Crystal & Space group & Case & Functional & ⁶⁹Ga nuclear quadrupole coupling eQV_zz/h [MHz] & N↑ − N↓ in the atom's Voronoi cell [electrons] \\
\hline
wurtzite GaN & P63mc & Cd on Ga's site, charge 0, spin 1/2, about Cs symmetry, nucleus: Ga with 4 N at 1.94 to 1.95 Å, 1.95 Å from the atom with the most spin & r²SCAN on HSE06 geometries & 9.39 & -0.003 \\
monoclinic Ga$_{2}$O$_{3}$ & - & Al$_{Ga}$-Li$_{Ga}$ pair, charge -1, spin 1/2, on the Ga site with 4 O at a mean 1.84 Å and the Ga site with 6 O at a mean 2.00 Å, about C1 symmetry, nucleus: Ga with 6 O at 1.92 to 2.09 Å, 2.01 Å from the atom with the most spin & DD-PBE0 on HSE06 geometries & 12.9 & -0.007 \\